First-principles data

r2SCAN+rVV10 predicts that a C atom (in C4H12N2Ti; bonded to 3 H and N; C-N 1.45 Å) of the adsorbed product of the step Ti(NMe2)3* → Ti(NMe2)2* + NMe2* (earlier: Ti(NMe2)4 dissociates at its bond to NMe2) on bare Cu(111) (coverage 1.14 per nm²) (remark: the product may have lower forms) has a minimum C–H bond length of 1.10 Å, a longest C–H bond length of 1.11 Å and a vertical position with respect to the top non-H surface atom prior to adsorption of 3.4 Å.
r2SCAN+rVV10 gives a surface C atom (bonded to 3 H, and to S of the adsorbate; 1.8 Å below the adsorbate-free surface's top heavy atom) beside reacted SOCl2 (turned into CH3Cl2OS (with CH3 from the slab, on Si)) on low-cristobalite SiO₂ (101) facet carrying trimethylsilyloxy groups at 2.4/nm² and OH at 2.4/nm² (θ = 0.61 nm⁻²) (remark: one of several forms of this termination; other products may be lower) a minimum C–H bond length of 1.08 Å, a longest C–H bond length of 1.09 Å and a r(C_surf–S_ads) of 1.80 Å.
r2SCAN+rVV10 gives a C atom (in C2H5; bonded to 2 H and C, and to Hf of the surface) of reacted AlEt3 (split into C4H10Al (on Hf and O) and C2H5 (on Hf)) on clean m-HfO₂(001) (θ = 0.95 nm⁻²) (remark: the surface is metastable, as it has a lower form; other products may be lower) a minimum C–H bond length of 1.10 Å, a longest C–H bond length of 1.11 Å, a length of the C–C bond of 1.53 Å, a d(C–Hf_surf) of 2.26 Å and a vertical position with respect to the top non-H surface atom prior to adsorption of 1.0 Å.